DFT results

formula  space group  system  method  remark  result
bare, unpassivated ($\bar{1}$11) surface of the monoclinic polymorph of HfO$_{2}$  -  C atom (in C2H6N; bonded to 3 H and N; one of 2 alike) of the adsorbed product of the step HfCp(NMe2)3 → Hf(C5H5)(NMe2)2* + NMe2*, coverage 0.76 per nm²  r2SCAN+rVV10  the product may have lower forms  distance from C to its nearest bonded H neighbour 1.09 angstrom; maximum C–H bond length 1.10 angstrom; bond length d(C-N) 1.45 angstrom; height relative to the topmost heavy atom of the surface before adsorption 2.1 angstrom
rock salt AlN with Sc on 50% of the cation sites  -  stress-free, one quasi-random Al24Sc24N48 cell  HSE06 on r2SCAN+rVV10 geometries  not checked against measurements  valence band edge relative to the wurtzite VBM, with levels aligned at the anions 0.95 eV; conduction band edge position relative to the wurtzite conduction band edge, aligned at the anions -0.85 eV
a free-standing (110) film of 8 cation layers cut from polar orthorhombic (Pca21) ZrO2  -  polar axis c, with 3 HCl taken up on each face per 37 Å² cell  r2SCAN+rVV10  not checked against measurements; sensitive to the arrangement of H; the k-mesh can miss a band edge  mean ionization potential (IP) of the top and bottom surfaces 8.22 eV; depth of the conduction band minimum below the vacuum level, averaged over both faces 4.23 eV; calculated VBM–CBM gap (counting any surface states) 4.0 eV
amorphous In-Ga-O with In:Ga = 1:1  -  In atom (bonded to 6 O at 2.06 to 2.30 Å), defect-free, quenched sample 3  LAK on r2SCAN geometries  such values missed their lab check, which had only other elements; a learned potential made the glass  ¹¹⁵In nuclear quadrupole coupling constant (C_Q) -269 MHz
La- and Nb-codoped o-HfO$_{2}$ (Pca2₁), La at 6.25% and Nb at 6.25% of the cation sublattice  -  (001) film at 0% biaxial strain, one quasi-random Hf28La2Nb2O64 cell  DFT (LDA)  not checked against measurements  orientationally averaged static dielectric constant, clamped cell 23.4; clamped out-of-plane dielectric constant of the film (static) 23.4; mean optical dielectric constant 5.29; static dielectric constant along the long a axis at fixed strain 20.8; static dielectric constant along b at fixed strain 26.1; polar-axis (c) static dielectric constant, strain-clamped 23.4
vitreous SiO$_{2}$  -  reaction Si-O + HBr → Si-Br + H-O of one molecule with one Si-O bond, at one 1.62 Å bond picked as typical, with the attacked Si bonded to 4 O, and the leaving O to 2 Si at an angle of 128° to the bond  transition-state theory on r2SCAN+rVV10  not checked against measurements; a learned potential made the glass; rough, as the saddle's unstable mode wasn't resolved; no tunnelling or back reaction  lg A at 900 °C (prefactor A in s⁻¹, incl. ZPVE contribution) 12.3
Mo  Im$\bar{3}$m  hafnium replacing molybdenum at the pure screw (1/2)⟨111⟩ dislocation, Burgers vector 1/2⟨111⟩, line along ⟨111⟩, one defect per 8.1 Å of line  DFT-PBEsol  -  distance between Hf and its closest neighboring atom at the core 2.7 angstrom; Löwdin charge on Hf at the dislocation core -0.15 e; distance r from the core center, most stable site 2.9 angstrom; excess Voronoi volume of the lowest-energy site, evaluated in the undecorated dislocation core 1.6 %
amorphous Si$_{3}$N$_{4}$ with 4.3 NH$_{2}$ and 4.3 NH per 100 Å² of surface  -  reaction N-H* + Si2Cl6 → N-Si(SiCl3)Cl2* + HCl, 1.16 nm² cell  ωB97M-V//r2SCAN+rVV10  r2SCAN+rVV10 missed its lab check on barriers; its edge-sharing tetrahedra may be unusually reactive; one patch of a glass that a learned potential made; the slab has a lower form  TS energy relative to separated reactants -0.56 eV
vitreous Ga$_{2}$O$_{3}$  -  one H2O molecule  PBE0-D3(BJ) on r2SCAN+rVV10 geometries  not checked against measurements; a learned potential made the glass; for the intact gas, which may also react with the glass; in some cells a lower site may be missing  energy of solution at the energetically preferred site (w.r.t. the free gas, negative means bound, median of 5 model cells) -0.73 eV
the reaction Ti(CH3)Cl2* → Ti(CH3)Cl* + Cl* on Si-terminated C54-TiSi2(111)  -  -  harmonic transition-state theory on optB88-vdW//rev-vdW-DF2  the same calculation in rev-vdW-DF2 missed its lab check on barriers; a pose that displaces a surface atom is lower  log10 of the forward rate coefficient in s⁻¹ at 200 °C 10.5; log10 of the forward rate coefficient in s⁻¹ at 300 °C 10.9; log10 of the forward rate coefficient in s⁻¹ at 400 °C 11.3
Mo in place of one Rh atom 4.0 Å below the Rh(110) surface  -  -  rev-vdW-DF2  -  Mo height above the topmost atoms of the clean surface -3.93 angstrom; Δr(Mo) relative to the lattice site 0.02 angstrom; Mo–Rh nearest-neighbour distance 2.65 angstrom; net Bader charge of Mo 0.99 e; largest atomic displacement in the host lattice 0.07 angstrom
the gas-phase reaction GaMe(NMe2)2 → GaMe(NMe2) + NMe2  -  -  a collision-limit estimate on ωB97M(2)//PBE0-D3(BJ)  not checked against measurements  log₁₀ of the upper-bound high-pressure-limit rate coefficient in s⁻¹ at 200 °C -15.7; log₁₀ of the upper-bound high-pressure-limit rate coefficient in s⁻¹ at 300 °C -9.6; log₁₀ of the upper-bound high-pressure-limit rate coefficient in s⁻¹ at 400 °C -5.3
*SiClCH3 → *SiCH3 + *Cl on Mo3Si(110) (Si-terminated)  -  -  harmonic transition-state theory on r2SCAN+rVV10//rev-vdW-DF2  the same calculation in rev-vdW-DF2 missed its lab check on barriers  log10 of the forward rate coefficient in s⁻¹ at 200 °C 9.2; log10 of the forward rate coefficient in s⁻¹ at 300 °C 9.9; log10 of the forward rate coefficient in s⁻¹ at 400 °C 10.4; base-10 logarithm of the per-site reverse rate constant in s⁻¹ at 300 °C and unit coverages 8.9
amorphous oxide with a metal composition of In:Ga:Zn = 1:3:2  -  Ga atom (bonded to 4 O; 3.38 Å from the defect) at an O vacancy (charge +2; the missing O was bonded to 1 Ga and 2 Zn; nearest metals Zn at 2.4 Å, Zn at 2.6 Å, Ga at 2.8 Å, Ga at 3.4 Å and Ga at 3.4 Å)  DFT (r2SCAN)  not checked against measurements; a learned potential made the glass; without the cell's charged background, about 0.2 eV higher per unit of positive charge; with the core hole its sign may differ  Ga 1s XPS binding energy shift (initial-state approximation) referenced to the mean of all Ga sites in the defect-free film -0.03 eV; initial-state contribution to the Ga 1s binding energy shift, referenced to the same atom with no defect present -0.12 eV
vacant O site near the interface of the HfO$_{2}$/SiO$_{2}$ stack on the (001) face of Si  -  1.1 Å into the amorphous HfO2 from interface 2, the first interface of SiO2 with HfO2, at a site bonded to 3 Hf  TASK  one site in one model; not converged with the cell's size; a lower structure may be missing; the same calculation in HSE06 missed its lab check  energy of the +2/0 charge transition level above the valence-band maximum of silicon 0.91 eV
gas-phase dissociative ionization e⁻ + ZrCpMe2 → ZrMe2⁺ + Cp + 2 e⁻  -  -  r2SCAN-D4//ωB97X-D3(BJ)  not checked against measurements  0 K thermochemical threshold energy 10.51 eV
polar o-Hf$_{0.5}$Zr$_{0.5}$O$_{2}$ co-doped with cation-site Gd (6.25%) and anion-site F (3.12%)  -  stress-free, one quasi-random Hf15Zr15Gd2O62F2 cell, single domain, axis 1 the long one and 3 along the polarization as counted from fluorite  DFT (LDA)  not checked against measurements  C44 88 GPa; C55 91 GPa; C66 128 GPa
wurtzite GaN  -  substitutional Sb impurity at the N site (SbN), charge +2, spin 1, about C1 symmetry, nucleus: N with 4 Ga at 1.91 to 1.98 Å, 3.16 Å from the atom with the most spin  PBEsol on HSE06 geometries  the ground state is unsure  isotropic hyperfine parameter A$_{iso}$ of ¹⁴N 5.08 MHz; ¹⁴N anisotropic hyperfine constant b (A∥ = a + 2b) 2.54 MHz; ¹⁴N nuclear quadrupole coupling constant 0.66 MHz; atomic spin population (Voronoi partitioning) 0.102 electrons
gas-phase dissociative ionization e⁻ + AlH2(NEtMe) → AlH2⁺ + NEtMe + 2 e⁻  -  -  CCSD(T)//ωB97X-D3(BJ)  not checked against measurements  0 K thermochemical threshold energy 11.20 eV
gas-phase reaction AsH2(vinyl) → AsH3 + C2H2  -  -  transition-state theory on ωB97M(2)//PBE0-D3(BJ)  not checked against measurements  log10 k∞ (s⁻¹) at 200 °C -27.5; log10 k∞ (s⁻¹) at 300 °C -20.4; log10 k∞ (s⁻¹) at 400 °C -15.4
monoclinic (P21/c) Hf0.5Zr0.5O2 with Sb on 18.8% of the cation sites and compensating vacancies on 4.69% of the O sites  -  stress-free, one quasi-random Hf13Zr13Sb6O61 cell  hybrid DFT (HSE06)  not checked against measurements  mean optical dielectric constant 4.62
gaseous Ge(OEt)4⁻  -  doublet, anion of: tetraethoxygermane  ωB97X-D3(BJ)  the ion is at best metastable  length of the shortest bond between central Ge and ligand O 1.831 angstrom; maximum Ge–O distance (central atom to ligand) 1.920 angstrom; smallest oxygen–germanium–oxygen angle 91 deg; max. bond angle O-Ge-O 170 deg
F adatom on the Ir(111) surface with an initial F areal density of 11.6 nm⁻²  -  1.03 nm² cell  optB88-vdW//rev-vdW-DF2  the same calculation in rev-vdW-DF2 missed its lab check on clean surfaces  adsorption energy, with more negative values meaning stronger binding -3.50 eV; change in E$_{ads}$ with respect to the pristine surface (positive = less strongly bound) 0.12 eV
Ru(0001) (clean surface)  -  reaction RuO4 → RuO3* + O* at a full inhibitor layer of thiophene (bound by thiophene → C4H4S*; 2.5 per nm²), 1.57 nm² cell  rev-vdW-DF2//r2SCAN+rVV10  not checked against measurements; an unconfirmed saddle  TS energy relative to separated reactants -2.10 eV; ΔE‡ (from the adsorbed state) 0.47 eV; inhibitor-induced shift in transition-state energy (inhibited minus uninhibited surface, each at its best site) 2.44 eV
amorphous In-Ga-O with In:Ga = 2:1  -  O atom (bonded to 1 In and 2 Ga; to 3 In and 1 Ga without the defect; 2.45 Å from the defect) at an O vacancy holding one H (charge -1; as H on metal; the missing O was bonded to 3 In and 1 Ga; nearest metals In at 1.7 Å, Ga at 2.2 Å, In at 2.2 Å, Ga at 2.5 Å and Ga at 3.5 Å)  HSE06 on r2SCAN geometries  such values missed their lab check; a learned potential made the glass; metals trap two of the electrons, and in HSE06 such forms are almost never as stable as charge +1  NQCC C_Q for ¹⁷O -5.96 MHz
the gas-phase dissociative electron attachment e⁻ + VO(OiPr)2 → V(OiPr)2 + O⁻  -  -  r2SCAN-D4//ωB97X-D3(BJ)  not checked against measurements  0 K thermochemical threshold energy 4.99 eV
RuAl  Pm$\bar{3}$m  under a constant hydrostatic pressure of 4 GPa, in shear on (110) along [001], other stresses relaxed, stress and strain counted from the hydrostatic state  DFT-PBEsol  past the first instability in r2SCAN  τ$_{true}$ at shear strain γ = 21% 19.8 GPa; τ$_{true}$ at shear strain γ = 24.5% 19.8 GPa; τ$_{true}$ at shear strain γ = 28% 19.4 GPa
pristine NiAl (110) facet  -  Cl atom (bonded to Mo, and to Al of the surface; one of 2 alike) of intact adsorbed MoO2Cl2, coverage 1.08 per nm²  r2SCAN+rVV10  -  bond length d(Cl-Mo) 2.57 angstrom; r(Cl_ads–Al_surf) 2.35 angstrom; height relative to the topmost heavy atom of the surface before adsorption 2.5 angstrom
bare TiN(100)  -  tricarbonyl(trimethylenemethane)ruthenium adsorbed on a full inhibitor layer of butylamine (bound by BuNH2 → C4H10N* + ½ H2; 5.6 per nm²), 1.78 nm² cell  r2SCAN+rVV10  its electronic state is in doubt  nearest-neighbour distance from the molecule's O to inhibitor H 2.54 angstrom; height of the precursor's Ru relative to the undisturbed layer's topmost non-H atom 3.9 angstrom; adsorbate net charge from Bader analysis -0.01 e
initially bare Si(100), with buckled dimers (p(2×2)), after adding 10.2 Cl per nm²  -  one impact of a neutral 25 eV Ar atom, incident along the normal, aimed at a point 0.1 Å from the middle of the widest gap between the top atoms, on a line that passes 0.29 Å from Cl 1.1 Å below the top and 0.60 Å from Si 3.0 Å below the top, slab at 0 K  r2SCAN+rVV10 on r2SCAN geometries  not checked against measurements; one trajectory, not a mean  reaction energy for initial slab + free projectile → relaxed slab + outgoing species at rest 4.24 eV
gaseous MgMe2  -  name: dimethylmagnesium  ωB97M-V//ωB97X-D3(BJ)  -  C(2p) character of the hole left by vertical ionisation 88 %; C(2s) character of the hole left by vertical ionisation 6 %; fraction of the vertically ionized orbital outside the occupied free-atom shells 4 %; hole-orbital RMS radius (vertical ionisation) 2.2 angstrom
5-layer stack of WS2 in AbA BcB AbA BaB CbC stacking  -  sites lettered from the bottom, anions in capitals  r2SCAN+rVV10  not checked against measurements  average electrostatic potential at the atoms of layer 2 relative to those of layer 1 (layers numbered from the bottom) -46.1 mV; upward e⁻ transfer (layer 1 → layer 2) 1.66 ×10¹² cm⁻²; average electrostatic potential at the atoms of layer 3 relative to those of layer 2 (layers numbered from the bottom) 54.4 mV; upward e⁻ transfer (layer 2 → layer 3) -1.69 ×10¹² cm⁻²; average electrostatic potential at the atoms of layer 4 relative to those of layer 3 (layers numbered from the bottom) 0.0 mV; upward e⁻ transfer (layer 3 → layer 4) 0.06 ×10¹² cm⁻²